DFT results

Calculations on BaLa₄Dy₄Ru₆ [P4/mmm] with r2SCAN yield a cell volume per atom of 27.7 Å³/atom. Calculations on the (101̄2) surface of Ta₂PtC [P6₃/mmc] with r2SCAN yield a specific surface energy of 2.39 J/m². Calculations on KBa₇Cu₄(AsO₄)₇(SO₄) [Pm] with HSE06 yield a ρ of 4.30 g cm⁻³ and an energy relative to competing phases of -2 meV/atom. With r2SCAN+U+rVV10, we obtain for Cu₇O₈ [C2/m] a highest magnetic moment on any atom of 0.62 μ_B, a magnetic polarization J of 0.00 T, a magnitude of the spin polarisation P at the Fermi energy of 0.00 % and a lowest energy among non-FM spin configurations, referenced to FM of -28 meV per magnetic atom. With r2SCAN+rVV10, we obtain for the (001) surface of Cd6ZnSb2Te4 [P21/c] (remark: perhaps lowered by a distortion) a specific surface energy of 0.46 J/m². With r2SCAN, we obtain for Ba₂Mg₄Ni₆Cu₃ [R3̄m] a theoretical band gap Eg of 0.00 eV. Calculations on Hf₂₄Os₃₀Ga₁₁ [I4/m] with r2SCAN yield a shear elastic modulus of 129 GPa and a Young's modulus of 327 GPa. With r2SCAN, we obtain for ordered CdGe₀.₇₅Si₀.₂₅P₂ [P4̄] a theoretical band gap Eg of 1.50 eV. Calculations on the (010) surface of Zr₄CuAl₇ [P2/m] with r2SCAN yield a specific surface energy of 1.93 J/m². With r2SCAN, we obtain for CsPd₄Te₂ [Cmmm] a ρ of 7.59 g cm⁻³, an energy relative to competing phases of 25 meV/atom, an E_coh per atom of 3.58 eV/atom and a total DOS at the Fermi energy of 0.47 per eV per atom. Calculations on GdLu₂H₃O₃ [Imm2] with r2SCAN yield a highest magnetic moment on any atom of 6.84 μ_B, a magnetic polarization J of 0.00 T and a lowest energy among non-FM spin configurations, referenced to FM of -2 meV per magnetic atom. With the study of doping limits (r2SCAN+rVV10, against HSE06's band edges), we obtain for PtSeO₃ [C2/m] a p-type dopability limit above the valence band edge of -0.24 eV and an n-type dopability limit below the conduction-band minimum (CBM) of 1.50 eV. With r2SCAN+rVV10, we obtain for K₂CdTe [Fm3̄m] an E_form of -0.72 eV/atom. Calculations on ScVC [C2/m] with r2SCAN yield an E_form of -0.48 eV/atom. With r2SCAN, we obtain for Sr₃₁Mg₁₆Sb₃₂ [Cm] a magnetic moment per atom of 0.00 Bohr magnetons per atom. With HSE06, we obtain for ThZnAsN [R3̄m] a theoretical band gap Eg of 0.88 eV.